Ge-doped wurtzite AlN with Ge on 18.8% of cation sites and charge-compensating vacancies on 6.25% of cation sites, 0 GPa, Al36Ge9N48 quasirandom supercell, single configuration; r2SCAN+rVV10; static permittivity perpendicular to c (at fixed strain): 8.21; static permittivity along c (at fixed strain): 10.08
Si(001)-(2×1)-H surface with the in-plane lattice strained +3.0% from its unstrained value, reaction GeH4(g) + H* → GeH3* + H2(g) (exchange with a surface group; the two bonds swap partners) at a surface Si atom, cell cross-section 2.51 nm² parallel to the surface; r2SCAN+rVV10; Ge-Si distance at the transition state (a bond that the reaction forms): 3.93 Å; H-H distance at the transition state (a bond that the reaction forms): 0.79 Å; Ge-H distance at the transition state (a bond that the reaction breaks): 2.25 Å; Si-H distance at the transition state (a bond that the reaction breaks): 2.48 Å; lower bound on the transition state's imaginary frequency: 292 cm-1
single gas-phase pair of neutral Lu and Bi atoms, lowest state identified, spin-unrestricted SCF; scalar-relativistic MP2 (remark: unlike r2SCAN's); net number of unpaired spins (1.4 Å apart): 0.00
reaction Ru(hfac)(CO)* → Ru(hfac)* + CO* on Ru(0001), hfac: hexafluoroacetylacetonate; harmonic transition-state theory on RPBE//rev-vdW-DF2; log10 of the forward rate constant in s⁻¹ (200 °C): 6.7; log10 of the forward rate constant in s⁻¹ (300 °C): 7.7; log10 of the forward rate constant in s⁻¹ (400 °C): 8.3; log10 of the backward rate constant in s⁻¹ (300 °C, per site at unit coverages): 8.8
SiMe2(NMe2)2 adsorbed on hydroxylated α-Al2O3(0001), with 15.3 bridging OH per nm², coverage 0.73 per nm², intact; HSE06-D3//r2SCAN+rVV10 (remark: not checked against measurements); adsorption energy (negative if bound): -0.91 eV
a-In–Ga–Zn–O with cation ratio In:Ga:Zn = 3:1:1, O atom (neighbours Ga at 1.94 Å (which has 4 O), In at 2.07 Å (4 O), In at 2.19 Å (6 O), In at 2.30 Å (6 O)), undefected host, quenched structure no. 2; r2SCAN (remark: not checked against measurements; a learned potential made the glass); initial-state O 1s binding-energy shift (relative to its element's mean in the defect-free film): 0.88 eV
isolated Ir adatom on the bare IrO2(110) surface, unreacted adsorbed state; r2SCAN+rVV10 (remark: this method missed its lab check; may include a change of the surface itself; the thin slab distorts); binding energy against the free atom (positive if bound): 4.40 eV
ScNi2In (Fm-3m); TASK (remark: not checked against measurements); Fermi surface area summed over both spins: 33.2 Å⁻²; mean Fermi velocity: 5.77 ×10⁵ m/s; density of states at the Fermi level: 0.546 states/(eV atom)
Si0.5Ge0.5(100)-(2×1):H with one H per dimer atom, O atom (in CH3O2; bonded to H and C) of reacted HCOOH (turned into CH3O2 (with H from the slab, on Si)), θ = 0.82 nm⁻²; r2SCAN+rVV10 (remark: one random arrangement of the alloy; other products may be lower); bond length O-H: 0.96 Å; bond length O-C: 1.40 Å; height above the adsorbate-free surface's top heavy atom: 2.0 Å
gas-phase dissociative electron attachment e⁻ + GeH2Me2 → GeH2Me + CH3⁻; r2SCAN-D4//ωB97X-D3(BJ) (remark: not checked against measurements); thermochemical threshold energy at 0 K: 3.23 eV
H transfer from adsorbed CHOH to the Ni/Si-terminated NiSi(010) surface (unit cell with b < a < c) to give HCO* and H*; rev-vdW-DF2; O-H distance in the transition state (breaking bond): 1.39 Å; magnitude of the transition state's imaginary frequency (rigid slab): 1100 cm-1; net Bader charge on the adsorbate in the transition state: -1.45 e; zero-point correction to the forward barrier: -0.22 eV
formation of CH4* and Al* from Al(CH3)* and H* on Co(0001); harmonic transition-state theory on optB88-vdW//rev-vdW-DF2 (remark: the same calculation in rev-vdW-DF2 missed its lab check on barriers); log10 of the forward rate constant in s⁻¹ (200 °C, per site at unit coverages): -8.2; log10 of the forward rate constant in s⁻¹ (300 °C, per site at unit coverages): -4.6; log10 of the forward rate constant in s⁻¹ (400 °C, per site at unit coverages): -2.0; log10 of the backward rate constant in s⁻¹ (300 °C, per site at unit coverages): 0.3
wurtzite GaN, migration of the arsenic interstitial, path: the lowest for long-range travel within one plane, charge +3; HSE06 (remark: not checked against measurements); migration barrier: 1.18 eV
non-crystalline SiC hydrogenated to 42 at.% H (cell formula Si40C44H60), one H2O molecule, one cell, at the bottleneck, ring composition Si9C9, d(center–nearest atom, pristine glass) = 1.56 Å, contact d_min = 1.46 Å (H···H); r2SCAN+rVV10 (remark: the glass is a bond-switching model; a lower path may be missing); length of the hop over the barrier: 8.3 Å; largest net move of an atom of the glass in the hop over the barrier: 0.1 Å; barrier of that single hop from its shallower side (at coarser settings): 1.39 eV; barrier of that single hop from its deeper side (at coarser settings): 1.57 eV
low-density amorphous InGaZnO4 (5.24 g/cm³), In atom (with a share of the trapped electrons; neighbours O at 2.09, 2.17, 2.23 and 2.46 Å; nearest metal In at 2.96 Å; 2.99 Å from the defect) at interstitial H (charge -1; as a hydroxyl; nearest metals Ga at 2.5 Å, In at 2.6 Å, Zn at 2.8 Å, In at 3.0 Å and In at 3.1 Å); r2SCAN (remark: a learned potential made the glass; metals trap two of the electrons, and in HSE06 such forms are almost never as stable as charge +1); gain of s electrons in the atom's sphere (relative to the same atom without the defect): 0.07
α-cristobalite SiO2(101) with 4.9 single silanols per nm², reaction O-SiMe3* + WF6 → O-WF5* + SiMe3F (inhibitor's displacement; following O-H* + SiMe3(NMe2) → O-SiMe3* + HNMe2; the grafted Si is bonded to one O of the surface), 1.63 nm² cell; ωB97M-V//r2SCAN+rVV10 (remark: not checked against measurements); adsorption energy before reaction (negative if bound): -0.40 eV; reaction energy (from the separated reactants to the separated products): -0.21 eV; reaction energy (from the separated reactants to the adsorbed products, before desorption): -0.76 eV; desorption energy of the gaseous product: 0.55 eV
aqueous cleavage of the Si-O bond of Si(OH)3-OCH3 (a cluster model of deposited SiO2) by water, alternative associative route rather than the lowest found, in neat water with 3 additional explicit waters; DLPNO-CCSD(T)/CBS//B3LYP-D4 plus ωB97M-V/SMD solvation (remark: this method missed its lab check); Gibbs energy barrier at 25 °C (largest rise from the reactants or any minimum reached first): 98.4 kJ/mol
bare TiN(100), reaction Ru(tmm)(CO)3 → Ru(tmm)(CO)2* + CO* (Ru(tmm)(CO)3 = tricarbonyl(trimethylenemethane)ruthenium) at a full inhibitor layer of trichloro(propyl)silane (bound by Si(nPr)Cl3 → SiC3H7Cl2* + Cl*; 1.7 per nm²), less one molecule per cell,, 1.78 nm² cell; r2SCAN+rVV10 (remark: not checked against measurements; its electronic state is in doubt); reaction energy (from the separated reactants to the adsorbed products): -0.83 eV
reaction Co(cyclo[CCHCHCHCH])(Cp)* → Co(Cp)* + cyclo[CCHCHCHCH]* on Co/Si-terminated CoSi(100); rev-vdW-DF2; Co-C distance in the transition state (breaking bond): 2.55 Å; magnitude of the transition state's imaginary frequency (rigid slab): 48 cm-1; net Bader charge on the adsorbate in the transition state: -0.83 e; zero-point correction to the forward barrier: -0.01 eV
gas-phase reaction LaCp3(PH3) → LaCp3 + PH3; a collision-limit estimate on PBE0-D3(BJ) (remark: not checked against measurements); log10 of an upper bound on the high-pressure rate constant in s⁻¹ (200 °C): 11.6; log10 of an upper bound on the high-pressure rate constant in s⁻¹ (300 °C): 12.5
tetragonal TiPbO3, arsenic incorporated on the lead sublattice; DD-RSH-CAM (remark: a lower state may be missing; a charge may not be stable; a further charge may be stable; this method missed its lab check); lowest stable charge: -1 e
intermediate in the aqueous cleavage of the Ge-N bond of Ge(OH)3-NHGe(OH)3 (a cluster model of the oxidised surface of a nitride of Ge) by H3PO4, 3 further explicit waters, etchant at 1 mol/L, associative path; at this point: adduct; B3LYP-D4/C-PCM; Ge-N distance (bond to the leaving group): 2.096 Å
Si3N4 (amorphous), one Ar atom; PBE0-D3(BJ) on r2SCAN+rVV10 geometries (remark: not checked against measurements; a learned potential made the glass; in some cells a lower path may be missing, or the gas only turns or shifts at the saddle, or counted from a lower form of the glass); barrier to permeation (highest point of the easiest path through the glass, relative to the free gas, median over 5 cells): 7.00 eV; barrier to diffusion (highest point of the easiest path through the glass, relative to the lowest site, median over 5 cells): 5.95 eV
reaction Hf(N(CH3)2)2(NH3)* → Hf(N(CH3)2)(NH3)* + N(CH3)2* on Hf/N-terminated HfN(100); harmonic transition-state theory on optB88-vdW//rev-vdW-DF2 (remark: the same calculation in rev-vdW-DF2 missed its lab check on barriers; the program warned about an electronic state); log10 of the forward rate constant in s⁻¹ (200 °C): -1.4; log10 of the forward rate constant in s⁻¹ (300 °C): 1.2; log10 of the forward rate constant in s⁻¹ (400 °C): 2.9